r2SCAN+rVV10 run on C13H28N2O13 (space group P1, #1) finished: mean electron effective mass = 2.30 electron masses
r2SCAN+rVV10 run on K2Pu2SnS6 (potassium plutonium tin sulfide) (space group C2/m, #12) finished: mean electron effective mass = 0.44 electron masses
DFT-r2SCAN run on Sr3C3H2 (space group Cmcm) finished: mean electron effective mass = 0.62 electron masses
r2SCAN+rVV10 run on FrCuCl6 (space group P-1) finished: mean electron effective mass = 6.80 electron masses
r2SCAN+U run on FeCrF6 (iron chromium fluoride) (space group R-3, #148) finished: mean electron effective mass = 4.60 electron masses
r2SCAN+rVV10 run on Tl2HoYSe4 (space group P2/m) finished: mean electron effective mass = 0.90 electron masses
r2SCAN+rVV10 run on BiSeI (space group P21/m) finished: mean electron effective mass = 0.28 electron masses
DFT-r2SCAN run on Al2O3 (aluminum oxide) (space group Pnnm, #58) finished: mean electron effective mass = 0.46 electron masses
DFT-r2SCAN run on Tl2Cr2AsS6 (space group C2/m, #12) finished: mean electron effective mass = 2.60 electron masses
DFT-r2SCAN run on CaAg2(SeO3)2 (space group C2/m) finished: mean electron effective mass = 0.75 electron masses
r2SCAN+U+rVV10 run on Tl2MnPdBr6 (thallium manganese palladium bromide) (space group C2/m, #12) finished: mean electron effective mass = 1.90 electron masses
r2SCAN+rVV10 run on Si2C2H3Cl5 (space group P-1, #2) finished: mean electron effective mass = 1.10 electron masses
r2SCAN+U run on Mn2HfGe4O12 (space group P4/nbm) finished: mean electron effective mass = 0.39 electron masses
r2SCAN+rVV10 run on C12H15FN2O4 (space group C2, #5) finished: mean electron effective mass = 12.00 electron masses
r2SCAN+rVV10 run on CsNbS3 (cesium niobium sulfide) (space group P21/m, #11) finished: mean electron effective mass = 0.65 electron masses
DFT-r2SCAN run on La2MnTiS6 (lanthanum manganese titanium sulfide) (space group P21/c, #14) finished: mean electron effective mass = 4.00 electron masses
r2SCAN+U run on Na3Mn2SbO6 (space group C2/m) finished: mean electron effective mass = 0.40 electron masses
r2SCAN+rVV10 run on Rb2LaCeSe4 (space group P2/m) finished: mean electron effective mass = 20.00 electron masses
r2SCAN+rVV10 run on CdInSbSe (space group R3m, #160) finished: mean electron effective mass = 0.05 electron masses
r2SCAN+U+rVV10 run on FrCrBr3 (francium chromium bromide) (space group C2/m, #12) finished: mean electron effective mass = 3.10 electron masses
DFT-r2SCAN run on CaGeF6 (space group P312) finished: mean electron effective mass = 0.69 electron masses
r2SCAN+rVV10 run on (NH4)3(HSO4)(SO4) (space group C2) finished: mean electron effective mass = 0.54 electron masses
r2SCAN+U run on graftonite Fe3(PO4)2 (space group P21/c, #14) finished: mean electron effective mass = 0.67 electron masses
DFT-r2SCAN run on elpasolite Cs2NaBiF6 finished: mean electron effective mass = 3.20 electron masses
r2SCAN+rVV10 run on NaTl2US4 (sodium thallium uranium sulfide) (space group P2/m, #10) finished: mean electron effective mass = 8.10 electron masses
DFT-r2SCAN run on Na3NiCr2S6 (sodium nickel chromium sulfide) (space group C2/m, #12) finished: mean electron effective mass = 8.80 electron masses
r2SCAN+rVV10 run on Cs2NbSCl5 (space group I4mm, #107) finished: mean electron effective mass = 2.50 electron masses
DFT-r2SCAN run on TlSr2YCu2O7 (space group Pmm2, #25) finished: mean electron effective mass = 1.10 electron masses
r2SCAN+rVV10 run on Ba11Cd6Sb12 (space group C2/m) finished: mean electron effective mass = 0.37 electron masses
r2SCAN+rVV10 run on Na3PaSe4 (sodium protactinium selenide) (space group Cmmm, #65) finished: mean electron effective mass = 9.40 electron masses
r2SCAN+rVV10 run on C9H24Cl2N2O (space group P-1) finished: mean electron effective mass = 1.60 electron masses
DFT-r2SCAN run on NaZnVO4 (space group I-4) finished: mean electron effective mass = 1.90 electron masses